DFT results

crystal	system	functional	remark	base-10 logarithm of the reaction probability per incident gas molecule at 300 °C, if not blocked by the layer
the reaction Ru(chd)(CO)3* → Ru(chd)(CO)2* + CO* on Ru(10-15) precovered with 5.9 NH per nm²	1.69 nm² cell, chd: 1,3-cyclohexadiene	harmonic transition-state theory on r2SCAN+rVV10//rev-vdW-DF2	the same calculation in rev-vdW-DF2 missed its lab check on clean surfaces' barriers; the layer rearranges into a higher form than its reference, and a lower one may exist; the search may have missed a lower arrangement of the layer; may be too fast, as any rise to the separated fragments isn't counted	0.0